{"compound": "RbTa(BO₃)₂", "space_group": "R3̄, rhombohedral", "method": "r2SCAN", "density ρ [g/cm³]": 4.84, "energy relative to competing phases [meV/atom]": 11, "cohesive energy of the solid [eV per atom]": 6.58}
{"compound": "BaCdO₂", "space_group": "R3̄m, rhombohedral", "method": "G0W0 with spin-orbit coupling", "calculated bandgap energy [eV]": 3.89}